DFT results

Task: estimate the LAK result for Heusler AlHfNi2 [Fm-3m, #225] (remark: not checked against measurements).
Answer: A_FS (sum of spin-up and spin-down) 31.3 Å⁻², v_F (Fermi-surface average) 4.21 ×10⁵ m/s and electronic density of states at the Fermi energy, N(E_F) 0.668 states/(eV atom)

Task: estimate the DFT-r2SCAN result for MnP-type PdSi [Pnma, #62] (remark: not checked against measurements).
Answer: A_FS (sum of spin-up and spin-down) 22.2 Å⁻², v_F (Fermi-surface average) 8.41 ×10⁵ m/s and electronic density of states at the Fermi energy, N(E_F) 0.250 states/(eV atom)